Calculated properties

HSE06 hybrid DFT predicts that an O vacancy with added N near the interface of amorphous La2O3 on amorphous HfO2 (0.5 Å into the amorphous HfO2 from interface 1) (remark: one site in one model; includes a wider rearrangement of the stack; not checked against measurements) has a detachment energy of nitrogen as a free atom, with the charge state staying at +1 of 4.44 eV.

rev-vdW-DF2 predicts that an ordered monolayer of the phosphonic acid C12H27O3P (R-PO(OH)2 → RPO3H* + ½ H2, R = dodecyl) on bare RuAl(110) (3.99 molecules per nm², 1 per cell) (remark: not checked against measurements; r2SCAN+rVV10's magnetism here may be an artefact) has an average reaction energy per adsorbate (uncoated surface and gas as reference, negative = favourable) of -2.81 eV, a SAM formation energy per area vs the unfunctionalized surface and gas-phase precursor (favorable when negative) of -11.2 eV/nm² and a Φ$_{bare}$ of 4.97 eV.

ωB97M-V/SMD//B3LYP-D4 predicts that Si–N bond cleavage in Si(OH)$_{3}$-NHSiH$_{3}$ (silicon nitride cluster model) via acid hydrolysis with aqueous H$_{3}$O⁺ (no further explicit waters, etchant at 1 mol/L, associative path) (remark: this method missed its lab check; with so few waters the barrier may be far off; ωB97M-V's Si-N barriers are far below those from measured etch rates) has a gas-phase electronic contribution to ΔG‡ at 25 °C of 72.9 kJ mol⁻¹, an implicit-solvent correction to the activation free energy at 25 °C of -19.5 kJ mol⁻¹, a ZPE correction to the activation free energy at 25 °C of -3.5 kJ mol⁻¹, a thermal enthalpy contribution to the Gibbs free energy of activation at 25 °C of -1.8 kJ mol⁻¹ and a −TΔ‡S (25 °C) of 4.7 kJ mol⁻¹.

rev-vdW-DF2 gives an ordered monolayer of the sulfonic acid C10H5F17O3S (R-SO3H → RSO3* + ½ H2, R = 1H,1H,2H,2H-perfluorodecyl) on clean Ta(110) single-crystal surface (3.26 molecules/nm², 1 per cell) (remark: this kind of calculation missed its lab check; such changes were mostly too negative) a ΔΦ of -1.34 eV.

LAK on r2SCAN geometries predicts that an In atom (bonded to 5 O; 3.93 Å from the defect) at an O vacancy with one H 2.3 Å away (charge -1; as H on metal; the missing O was bonded to 1 In, 2 Ga and 1 Zn; the metals nearest to the vacant site are Ga at 1.6 Å, In at 1.7 Å, Ga at 2.5 Å, Zn at 2.6 Å and In at 3.7 Å) in In-Ga-Zn oxide (amorphous, 1:2:1 metal atomic ratio) (remark: such values missed their lab check, which had only other elements; a learned potential made the glass; metals trap two of the electrons, and in HSE06 such forms are almost never as stable as charge +1) has a QCC C_Q for In-115 of -265 MHz.

r2SCAN+rVV10 gives a short-circuited metal-insulator-metal stack of hexagonal wurtzite GaN(0001) with IrO$_{2}$-terminated SrIrO$_{3}$(001) on both sides (thickness 8 cation planes, cubic perovskite SrIrO$_{3}$ lattice-matched to the film, single-domain) (remark: this method missed its lab check; an electrode reconstructed; an interface reacted; sensitive to spin; includes any change in the interface's bonding) a Φ$_{n}$(P away from electrode) − Φ$_{n}$(P toward electrode) of 0.18 eV and an effective screening length λ of 0.006 Å.

rev-vdW-DF2 predicts that an ordered monolayer of the amine C6H7N (R-NH2 → RNH2*, R = phenyl) on bare tetragonal SrTiO3(001), TiO2-ended (2.2 molecules/nm², 2 per cell) has a number of adsorbate–surface bonds averaged over the molecules of 1 per molecule and a mean bond length between adsorbate N and surface Ti of 2.33 Å.

r2SCAN+rVV10 predicts that the band of the O-H stretch of hydrogen-bonded OH bonded to Si (one mode per cell) at the reacting site after the step O-Ru(C5H5)* + HCOOH → O-Ru(O2CH)* + CpH (earlier: RuCp2 binds at O-H and loses Cp as CpH) on α-cristobalite SiO2(101) with 4.9 single silanols per nm² (1.6 nm² cell) (remark: not checked against measurements; the product may have lower forms) has an infrared intensity I$_{⊥}$ (per cell, field perpendicular to the surface plane) of 210 km/mol.

r2SCAN meta-GGA predicts that an O atom (bonded to 1 In, 1 Ga and 2 Zn; to 1 In, 1 Ga and 1 Zn without the defect; 3.36 Å from the defect) at interstitial H (charge -1; as H on metal; nearest metals Zn at 1.7 Å, Ga at 1.9 Å, Ga at 2.8 Å, In at 2.8 Å and Zn at 2.9 Å) in In-Ga-Zn oxide (amorphous, 1:3:6 metal atomic ratio) (remark: such values missed their lab check; a learned potential made the glass; usually not the lowest form at this charge) has a C_Q (e²qQ/h) of ¹⁷O of 3.33 MHz and an asymmetry parameter of the nuclear quadrupole interaction of 0.46.

harmonic transition-state theory on r2SCAN+rVV10//rev-vdW-DF2 gives SiHCl$_{3}$(a) → SiCl$_{3}$(a) + H(a) on the Cu(111) facet (remark: the same calculation in rev-vdW-DF2 missed its lab check on barriers) a log10 of the rate constant of the forward reaction in s⁻¹ at 200 °C of 11.1, a log10 of the rate constant of the forward reaction in s⁻¹ at 300 °C of 11.3, a log10 of the rate constant of the forward reaction in s⁻¹ at 400 °C of 11.5, a common logarithm of the rate constant of the back reaction in s⁻¹ per site, at 300 °C and unit coverages of 4.2 and a log10 of the reactive sticking probability at 300 °C of -0.6.

rev-vdW-DF2 predicts that CO* elimination from Ir(acac)(CO)$_{2}$* to Ir(acac)(CO)* on Ir(111) precovered by 23.0 B per nm² (1.61 nm² cell, acac: acetylacetonate) (remark: this method missed its lab check on clean surfaces' barriers; the layer has a lower arrangement that the search missed; the barrier may be far too high, as the path may not begin at the reactant's lowest pose; the surface itself rearranges; the search may have missed a lower arrangement of the layer) has an intrinsic activation energy of the surface step, from the adsorbed reactant of 0.73 eV and an E$_{TS}$ relative to the gas-phase reactant of -1.90 eV.

GGA-PBEsol predicts that a boron–vacancy defect pair (B$_{i}$–V$_{Au}$) in Au (gold) in Fm$\bar{3}$m (remark: not checked against measurements) has a formation energy relative to the most stable B site of 0.49 eV.

PBEsol ΔSCF on r2SCAN+rVV10 geometries gives a Ti atom (bonded to 4 O) of intact adsorbed Ti(OiPr)4 on uncovered (110) face of molybdenum (coverage = 0.65/nm2) (remark: not checked against measurements; less sure for a transition metal in a compound) a core-level Ti 2p3/2 binding-energy shift (relative to Ti bonded to 4 O in gaseous Ti(OiPr)4, after adding the adsorbate-free surface's work function) of -1.84 eV.

r2SCAN+rVV10 gives a single adatom of Pt on a one-layer-thick MoTe$_{2}$ sheet a shortest distance to an Te atom at the transition state of the lowest-barrier hop of 2.49 Å, an adatom height at the transition state of the easiest hop, relative to the clean surface's outermost atom of 1.70 Å, a Bader charge in the transition state (TS) of the easiest hop of -0.38 e and an adatom spin moment magnitude (Hirshfeld) at the lowest-barrier hopping saddle point of 0.00 μ_B.

transition-state theory on rev-vdW-DF2//r2SCAN+rVV10 predicts that the etch step PF3(g) → F (on 1 Al) + PF2 (on 1 Al and 1 O), with the surface's Al-O parted (PF3 breaking its P-F bond) on clean α-Al$_{2}$O$_{3}$(0001) surface (1.37 nm² supercell) (remark: not checked against measurements) has a log10(r/s⁻¹) for barrier crossing per vacant site from the gas at 1 Torr and 600 °C of 3.5, a log10 of the forward rate constant (s⁻¹) at 25 °C, starting from the adsorbed reactant of 8.7, a log10 of the forward rate constant (s⁻¹) at 250 °C, starting from the adsorbed reactant of 10.0 and a log10 of the forward rate constant (s⁻¹) at 600 °C, starting from the adsorbed reactant of 10.7.

binary-encounter-Bethe (BEB) theory on G0W0 levels//ωB97X-D3(BJ) gives gaseous La(OH)(OiPr)2 (name: hydroxodiisopropoxolanthanum) (remark: not checked against measurements) a total EI cross section (70 eV) of 30.1 Å², a total EI cross section (100 eV) of 29.5 Å², a total EI cross section (200 eV) of 23.6 Å², a total EI cross section (500 eV) of 14.0 Å² and a total EI cross section (1000 eV) of 8.49 Å².